Simulation summary

formula; space group; case; functional; remark; result
diamond cubic Si; -; N–vacancy pair, net spin 1 μB at charge 0 and 0 μB at charge -1; DFT-r2SCAN; "the spin is unsure; other motions may carry the capture; such barriers missed their lab check, and real ones can be far lower"; Marcus barrier height for hole trapping at the defect with charge -1 0.13 eV
monoclinic HfO2; P21/c; interstitial C, net spin 1 μB at charge +3 and 0 μB at charge +2, in a metastable form at charge +3; DFT-r2SCAN; "one charge is never the lowest (negative U); the host also self-traps holes; from an extrapolated curve; such barriers missed their lab check, and real ones can be far lower"; Marcus barrier height for hole trapping at the defect with charge +2 0.20 eV
β-Si3N4; -; As substitutional on Si, net spin 0 μB at charge -1 and 1 μB at charge -2; DFT-r2SCAN; "it has rearranged away from the named sites; one charge is never the lowest (negative U); the carrier changes its orbital on the way; such barriers missed their lab check, and real ones can be far lower"; "Marcus barrier for electron capture in charge state -1 0.11 eV; Eb,p (classical, CC diagram, q = -2 before capture) 2.33 eV; Marcus barrier height for hole trapping at the defect with charge -2 1.30 eV"